DFT results

BiSb [Cmc21], no spin
functional: r²SCAN+D4
volume: 33.9 Å³/atom